DFT results

non-crystalline InGaZnO4, O atom (bonded to 2 In and 1 Ga; 2.96 Å from the defect) at an O vacancy with one H 4.2 Å away (charge -1; as H on metal; the missing O was bonded to 2 In, 1 Ga and 1 Zn; the metals nearest to the vacant site are In at 1.6 Å, In at 2.0 Å, Zn at 2.2 Å, Ga at 3.3 Å and Ga at 3.4 Å) by r²SCAN (remark: such values missed their lab check; a learned potential made the glass; metals trap two of the electrons, and in HSE06 such forms are almost never as stable as charge +1) => quadrupole coupling C_Q of ¹⁷O 6.07 MHz, field-gradient asymmetry η 0.33
amorphous In-Zn oxide (In:Zn = 1:3), O atom (bonded to 2 In and 2 Zn; 3.26 Å from the defect) at an O vacancy with one H 2.4 Å away (charge -1; as H on metal; the missing O was bonded to 1 In and 3 Zn; the metals nearest to the vacant site are In at 1.7 Å, Zn at 1.8 Å, Zn at 2.0 Å, Zn at 2.3 Å and In at 3.3 Å) by HSE06 on r2SCAN geometries (remark: such values missed their lab check; a learned potential made the glass; it may ionize in a larger cell; metals trap two of the electrons, and in HSE06 such forms are almost never as stable as charge +1) => quadrupole coupling C_Q of ¹⁷O -2.44 MHz
amorphous In-Ga-Zn oxide (In:Ga:Zn = 2:1:1), O atom (bonded to 1 In, 1 Ga and 2 Zn; 3.04 Å from the defect) at an O vacancy holding one H (charge -1; as H on metal; the missing O was bonded to 1 Ga and 2 Zn; nearest metals Zn at 1.6 Å, Ga at 1.6 Å, Zn at 2.6 Å, Zn at 2.7 Å and Zn at 3.4 Å) by HSE06 on r2SCAN geometries (remark: such values missed their lab check; a learned potential made the glass; it may ionize in a larger cell; metals trap two of the electrons, and in HSE06 such forms are almost never as stable as charge +1) => quadrupole coupling C_Q of ¹⁷O 2.29 MHz
amorphous ternary oxide containing gallium and zinc in a mole ratio of 1 to 1, O atom (bonded to 3 Ga at 1.87 to 1.95 Å), defect-free, quenched sample 5 by HSE06 on r2SCAN geometries (remark: such values missed their lab check; a learned potential made the glass) => quadrupole coupling C_Q of ¹⁷O 5.87 MHz
amorphous ternary oxide containing gallium and zinc in a mole ratio of 5 to 1, O atom (bonded to 3 Ga; 3.75 Å from the defect) at an O vacancy (charge 0; the missing O was bonded to 3 Ga; nearest metals Ga at 1.5 Å, Ga at 1.7 Å, Ga at 2.9 Å, Ga at 3.0 Å and Zn at 3.5 Å) by HSE06 on r2SCAN geometries (remark: such values missed their lab check; a learned potential made the glass) => quadrupole coupling C_Q of ¹⁷O 6.49 MHz
amorphous ternary oxide containing indium and gallium in a mole ratio of 2 to 1, O atom (bonded to 2 In and 1 Ga; 3.15 Å from the defect) at an O vacancy holding two H (charge +2; as one H on metal and a hydroxyl; the missing O was bonded to 1 In and 2 Ga; nearest metals Ga at 1.8 Å, Ga at 2.0 Å, In at 2.6 Å, In at 3.3 Å and In at 3.3 Å) by r²SCAN (remark: such values missed their lab check; a learned potential made the glass; includes a lasting rearrangement of the glass) => quadrupole coupling C_Q of ¹⁷O 5.15 MHz, field-gradient asymmetry η 0.81
amorphous In-Ga-Zn oxide (In:Ga:Zn = 3:2:1), O atom (bonded to 4 In; 3.00 Å from the defect) at interstitial H (charge +1; as a hydroxyl; nearest metals In at 2.6 Å, In at 2.6 Å, Ga at 2.6 Å, Ga at 2.7 Å and In at 3.0 Å) by HSE06 on r2SCAN geometries (remark: such values missed their lab check; a learned potential made the glass) => quadrupole coupling C_Q of ¹⁷O 1.21 MHz
amorphous ternary oxide containing indium and zinc in a mole ratio of 2 to 1, O atom (bonded to 3 In and 1 Zn; 3.81 Å from the defect) at interstitial H (charge +1; as a hydroxyl; nearest metals Zn at 2.4 Å, In at 2.6 Å, In at 2.8 Å, In at 2.9 Å and In at 3.0 Å) by HSE06 on r2SCAN geometries (remark: such values missed their lab check; a learned potential made the glass; the structure isn't a minimum in HSE06; the sign means little, as η is near 1) => quadrupole coupling C_Q of ¹⁷O 2.00 MHz
non-crystalline In–Ga–Zn oxide with [In]:[Ga]:[Zn] = 1:2:1, O atom (bonded to 3 Ga; 2.58 Å from the defect) at an O vacancy with two H 2.2 and 4.7 Å away (charge +2; as one H on metal and a hydroxyl; the missing O was bonded to 2 In, 1 Ga and 1 Zn; the metals nearest to the vacant site are Zn at 2.0 Å, Ga at 2.1 Å, In at 2.5 Å, In at 2.9 Å and Ga at 3.2 Å) by r²SCAN (remark: such values missed their lab check; a learned potential made the glass) => quadrupole coupling C_Q of ¹⁷O 5.35 MHz, field-gradient asymmetry η 0.04
non-crystalline In–Ga–Zn oxide with [In]:[Ga]:[Zn] = 1:4:1, O atom (bonded to 1 In, 1 Ga and 1 Zn; 3.17 Å from the defect) at an O vacancy (charge +2; the missing O was bonded to 1 In, 2 Ga and 1 Zn; nearest metals In at 2.4 Å, Ga at 2.5 Å, Zn at 2.7 Å, Ga at 2.8 Å and Zn at 3.2 Å) by r²SCAN (remark: such values missed their lab check; a learned potential made the glass; includes a lasting rearrangement of the glass) => quadrupole coupling C_Q of ¹⁷O 5.26 MHz, field-gradient asymmetry η 0.16
non-crystalline In–Ga–Zn oxide with [In]:[Ga]:[Zn] = 10:1:1, O atom (bonded to 2 In and 1 Ga; 3.16 Å from the defect) at an O vacancy with one H 2.7 Å away (charge -1; as H on metal; the missing O was bonded to 3 In; the metals nearest to the vacant site are Ga at 1.6 Å, In at 2.1 Å, In at 2.1 Å, In at 2.2 Å and In at 3.9 Å) by r²SCAN (remark: such values missed their lab check; a learned potential made the glass; it may ionize in a larger cell; metals trap two of the electrons, and in HSE06 such forms are almost never as stable as charge +1) => quadrupole coupling C_Q of ¹⁷O 6.43 MHz, field-gradient asymmetry η 0.12
non-crystalline In–Ga–Zn oxide with [In]:[Ga]:[Zn] = 2:3:1, O atom (bonded to 3 Ga at 1.87 to 1.91 Å), defect-free, quenched sample 3 by HSE06 on r2SCAN geometries (remark: such values missed their lab check; a learned potential made the glass) => quadrupole coupling C_Q of ¹⁷O 6.28 MHz